Calculated properties

crystal  system  method  remark  result
elementary step *Ti(NH2)Cl4 → *Ti(HCl)(NH)Cl3 on the N/Ti-terminated (100) surface of TiN  -  harmonic transition-state theory on optB88-vdW//rev-vdW-DF2  the same calculation in rev-vdW-DF2 missed its lab check on barriers  log10 of the forward rate constant in s⁻¹ (200 °C) 0.5; log10 of the forward rate constant in s⁻¹ (300 °C) 2.9; log10 of the forward rate constant in s⁻¹ (400 °C) 4.6; log10 of the backward rate constant in s⁻¹ (300 °C) 11.7
reaction Co(Cp)* + H* → Co* + CpH* on Al/Co-terminated CoAl(110)  -  harmonic transition-state theory on optB88-vdW//rev-vdW-DF2  the same calculation in rev-vdW-DF2 missed its lab check on barriers; the saddle is only one stage's, and another may be higher; the barrier may be too low, as DFT didn't follow the whole path; DFT didn't follow the whole path  log10 of the forward rate constant in s⁻¹ (200 °C, per site at unit coverages) -9.1; log10 of the forward rate constant in s⁻¹ (300 °C, per site at unit coverages) -5.4; log10 of the forward rate constant in s⁻¹ (400 °C, per site at unit coverages) -2.8
the reaction Al(CH3)3Br* → Al(CH3)2Br* + CH3* on W(110)  -  harmonic transition-state theory on r²SCAN+rVV10//rev-vdW-DF2  the same calculation in rev-vdW-DF2 missed its lab check on barriers; a bond is so stretched that an adsorbate may be little more than its pieces; a reactant or product has no intact minimum  log10 of the forward rate constant in s⁻¹ (200 °C) 12.5; log10 of the forward rate constant in s⁻¹ (300 °C) 12.5; log10 of the forward rate constant in s⁻¹ (400 °C) 12.6
elementary step c-[BBB]* → BBB* on Rh(211)  -  harmonic transition-state theory on rev-vdW-DF2  this method missed its lab check on barriers; the saddle has no imaginary mode on a rigid slab; the barrier may be too low, as DFT didn't follow the whole path  log10 of the forward rate constant in s⁻¹ (200 °C) 12.5; log10 of the forward rate constant in s⁻¹ (300 °C) 12.6; log10 of the forward rate constant in s⁻¹ (400 °C) 12.7
Ir(CH2CCH2)(CO)3* fragmentation step giving Ir(CO)3* + CH2CCH2* on an Ir(111) slab  -  harmonic transition-state theory on r²SCAN+rVV10//rev-vdW-DF2  the same calculation in rev-vdW-DF2 missed its lab check on barriers; a lower path, on which other bonds change too, may exist  log10 of the forward rate constant in s⁻¹ (200 °C) 3.3; log10 of the forward rate constant in s⁻¹ (300 °C) 5.0; log10 of the forward rate constant in s⁻¹ (400 °C) 6.3; log10 of the backward rate constant in s⁻¹ (300 °C, per site at unit coverages) 2.8
the reaction CH2CHCHC* → CHCHCHC* + H* on Ru(0001)  -  harmonic transition-state theory on optB88-vdW//rev-vdW-DF2  the same calculation in rev-vdW-DF2 missed its lab check on barriers  log10 of the forward rate constant in s⁻¹ (200 °C) 9.5; log10 of the forward rate constant in s⁻¹ (300 °C) 10.0; log10 of the forward rate constant in s⁻¹ (400 °C) 10.4; log10 of the backward rate constant in s⁻¹ (300 °C, per site at unit coverages) 6.3
reaction Cu(hfac)* + H* → Cu* + Hhfac* on Cu(111)  Hhfac: hexafluoroacetylacetone (enol), hfac: hexafluoroacetylacetonate  harmonic transition-state theory on r²SCAN+rVV10//rev-vdW-DF2  the same calculation in rev-vdW-DF2 missed its lab check on barriers; the saddle has no imaginary mode on a rigid slab; the saddle is only one stage's, and another may be higher; DFT didn't follow the whole path  log10 of the forward rate constant in s⁻¹ (200 °C, per site at unit coverages) -0.4; log10 of the forward rate constant in s⁻¹ (300 °C, per site at unit coverages) 1.8; log10 of the forward rate constant in s⁻¹ (400 °C, per site at unit coverages) 3.4; log10 of the backward rate constant in s⁻¹ (300 °C, per site at unit coverages) 11.8
dissociation of adsorbed MoH2 into MoH* and H* on Si-terminated t-MoSi2(112) (tetragonal)  -  harmonic transition-state theory on r²SCAN+rVV10//rev-vdW-DF2  the same calculation in rev-vdW-DF2 missed its lab check on barriers; the barrier may be too low, as DFT didn't follow the whole path  log10 of the forward rate constant in s⁻¹ (200 °C) 5.7; log10 of the forward rate constant in s⁻¹ (300 °C) 7.0; log10 of the forward rate constant in s⁻¹ (400 °C) 7.9; log10 of the backward rate constant in s⁻¹ (300 °C, per site at unit coverages) 6.4
the reaction SiCl2I* → SiClI* + Cl* on Si-terminated IrSi(011) (axes b < a < c)  -  harmonic transition-state theory on optB88-vdW//rev-vdW-DF2  the same calculation in rev-vdW-DF2 missed its lab check on barriers  log10 of the forward rate constant in s⁻¹ (200 °C) 11.4; log10 of the forward rate constant in s⁻¹ (300 °C) 11.6; log10 of the forward rate constant in s⁻¹ (400 °C) 11.8; log10 of the backward rate constant in s⁻¹ (300 °C, per site at unit coverages) 5.6
dissociation of adsorbed SiHCl3 into SiHCl2* and Cl* on Si-terminated t-WSi2(112) (tetragonal)  -  harmonic transition-state theory on r²SCAN+rVV10//rev-vdW-DF2  the same calculation in rev-vdW-DF2 missed its lab check on barriers  log10 of the forward rate constant in s⁻¹ (200 °C) 5.4; log10 of the forward rate constant in s⁻¹ (300 °C) 6.6; log10 of the forward rate constant in s⁻¹ (400 °C) 7.4; log10 of the backward rate constant in s⁻¹ (300 °C, per site at unit coverages) -6.5; log10 of the reaction probability per collision from the gas (300 °C) -6.1
SiH3SiH2SiH2(ads) → SiH3SiH2(ads) + SiH2(ads) on C49-TiSi2(021) (Si termination, a < c < b)  -  harmonic transition-state theory on optB88-vdW//rev-vdW-DF2  the same calculation in rev-vdW-DF2 missed its lab check on barriers  log10 of the forward rate constant in s⁻¹ (200 °C) 5.9; log10 of the forward rate constant in s⁻¹ (300 °C) 7.1; log10 of the forward rate constant in s⁻¹ (400 °C) 8.0; log10 of the backward rate constant in s⁻¹ (300 °C, per site at unit coverages) 5.3
surface reaction CH3NCH2_ads → CH3NCH_ads + H_ads on single-crystal Mo(321)  -  harmonic transition-state theory on r²SCAN+rVV10//rev-vdW-DF2  the same calculation in rev-vdW-DF2 missed its lab check on barriers  log10 of the forward rate constant in s⁻¹ (200 °C) 8.7; log10 of the forward rate constant in s⁻¹ (300 °C) 9.5; log10 of the forward rate constant in s⁻¹ (400 °C) 10.1; log10 of the backward rate constant in s⁻¹ (300 °C, per site at unit coverages) 3.3; log10 of the reaction probability per collision from the gas (300 °C) 0.0
reaction Ta((CH3)3CN)(N(CH3)2)(NH)* → Ta((CH3)3CN)(N(CH3)2)N* + H* on N-terminated ε-TaN(10-11)  -  harmonic transition-state theory on RPBE//rev-vdW-DF2  -  log10 of the forward rate constant in s⁻¹ (200 °C) -0.9; log10 of the forward rate constant in s⁻¹ (300 °C) 1.4; log10 of the forward rate constant in s⁻¹ (400 °C) 3.0; log10 of the backward rate constant in s⁻¹ (300 °C, per site at unit coverages) 0.1
reaction of adsorbed SiI with adsorbed H to give adsorbed HI and adsorbed Si on the (100) surface of CoSi terminated by both Co and Si  -  harmonic transition-state theory on optB88-vdW//rev-vdW-DF2  the same calculation in rev-vdW-DF2 missed its lab check on barriers; the saddle is mainly another motion than the bond's breaking  log10 of the forward rate constant in s⁻¹ (200 °C, per site at unit coverages) 1.0; log10 of the forward rate constant in s⁻¹ (300 °C, per site at unit coverages) 3.3; log10 of the forward rate constant in s⁻¹ (400 °C, per site at unit coverages) 4.8; log10 of the backward rate constant in s⁻¹ (300 °C, per site at unit coverages) 13.0
SiCl3* → SiCl2* + Cl* on the Si-terminated Mo5Si3(110) surface  -  harmonic transition-state theory on RPBE//rev-vdW-DF2  -  log10 of the forward rate constant in s⁻¹ (200 °C) 10.9; log10 of the forward rate constant in s⁻¹ (300 °C) 11.2; log10 of the forward rate constant in s⁻¹ (400 °C) 11.5; log10 of the backward rate constant in s⁻¹ (300 °C, per site at unit coverages) 4.0
reaction HI* → H* + I* on Ni/Si-terminated NiSi(010) (axes b < a < c)  -  harmonic transition-state theory on rev-vdW-DF2  this method missed its lab check on barriers; no saddle was found on the path  log10 of the forward rate constant in s⁻¹ (200 °C) 12.8; log10 of the forward rate constant in s⁻¹ (300 °C) 13.0; log10 of the forward rate constant in s⁻¹ (400 °C) 13.1; log10 of the backward rate constant in s⁻¹ (300 °C, per site at unit coverages) -0.2; log10 of the reaction probability per collision from the gas (300 °C) 0.0
*Ni(PF3)4 → *Ni(PF3)3 + *PF3 on the Si-terminated (111) facet of NiSi2  -  harmonic transition-state theory on optB88-vdW//rev-vdW-DF2  the same calculation in rev-vdW-DF2 missed its lab check on barriers; only an estimate, as no saddle converged  log10 of the forward rate constant in s⁻¹ (200 °C) 0.2; log10 of the forward rate constant in s⁻¹ (300 °C) 2.5; log10 of the forward rate constant in s⁻¹ (400 °C) 4.0; log10 of the backward rate constant in s⁻¹ (300 °C, per site at unit coverages) 0.5; log10 of the reaction probability per collision from the gas (300 °C) -9.6
Cl–H bond scission of HCl* to Cl* + H* over the Al termination of RuAl(100)  -  harmonic transition-state theory on rev-vdW-DF2  this method missed its lab check on barriers; no saddle was found on the path  log10 of the forward rate constant in s⁻¹ (200 °C) 11.8; log10 of the forward rate constant in s⁻¹ (300 °C) 12.2; log10 of the forward rate constant in s⁻¹ (400 °C) 12.6; log10 of the backward rate constant in s⁻¹ (300 °C, per site at unit coverages) -3.0; log10 of the reaction probability per collision from the gas (300 °C) -0.1
reaction Al(iPr-amd)(C2H5)2* → Al(iPr-amd)(C2H5)* + C2H5* on Al/Ni-terminated NiAl(110)  iPr-amd: N,N'-diisopropylacetamidinate  harmonic transition-state theory on RPBE//rev-vdW-DF2  the reactant is unbound in this method, so this means little  log10 of the forward rate constant in s⁻¹ (200 °C) -2.5; log10 of the forward rate constant in s⁻¹ (300 °C) -0.1; log10 of the forward rate constant in s⁻¹ (400 °C) 1.6
CH3O* → CH3* + O* on the Si-terminated NbSi2(10-12) surface  -  harmonic transition-state theory on r²SCAN+rVV10//rev-vdW-DF2  the same calculation in rev-vdW-DF2 missed its lab check on barriers; a structure isn't fully relaxed; the surface itself rearranges  log10 of the forward rate constant in s⁻¹ (200 °C) -1.0; log10 of the forward rate constant in s⁻¹ (300 °C) 1.6; log10 of the forward rate constant in s⁻¹ (400 °C) 3.4
reaction SiH4* + Cl* → SiH3* + HCl* on Si-terminated ZrSi2(021) (axes c < a < b)  -  harmonic transition-state theory on rev-vdW-DF2  this method missed its lab check on barriers; probably too high; only an estimate, as no saddle converged  log10 of the forward rate constant in s⁻¹ (200 °C, per site at unit coverages) -1.5; log10 of the forward rate constant in s⁻¹ (300 °C, per site at unit coverages) 0.9; log10 of the forward rate constant in s⁻¹ (400 °C, per site at unit coverages) 2.7; log10 of the backward rate constant in s⁻¹ (300 °C, per site at unit coverages) 6.6
AlHF2* → AlHF* + F* on Al/Rh-terminated RhAl(110)  -  harmonic transition-state theory on rev-vdW-DF2  this method missed its lab check on barriers  log10 of the forward rate constant in s⁻¹ (200 °C) 2.4; log10 of the forward rate constant in s⁻¹ (300 °C) 4.3; log10 of the forward rate constant in s⁻¹ (400 °C) 5.7; log10 of the reaction probability per collision from the gas (300 °C) 0.0
MoO2(NH2)Cl2* dissociation to MoO2(NH2)Cl* and Cl* on the Mo/N termination of β-Mo2N(001)  -  harmonic transition-state theory on RPBE//rev-vdW-DF2  -  log10 of the forward rate constant in s⁻¹ (200 °C) 12.1; log10 of the forward rate constant in s⁻¹ (300 °C) 12.2; log10 of the forward rate constant in s⁻¹ (400 °C) 12.3; log10 of the backward rate constant in s⁻¹ (300 °C, per site at unit coverages) 4.2
the reaction CO* → C* + O* on Si-terminated Mo3Si(110)  -  harmonic transition-state theory on rev-vdW-DF2  this method missed its lab check on barriers; a much lower path may exist  log10 of the forward rate constant in s⁻¹ (200 °C) -8.8; log10 of the forward rate constant in s⁻¹ (300 °C) -5.2; log10 of the forward rate constant in s⁻¹ (400 °C) -2.6; log10 of the backward rate constant in s⁻¹ (300 °C, per site at unit coverages) 1.4; log10 of the reaction probability per collision from the gas (300 °C) -6.7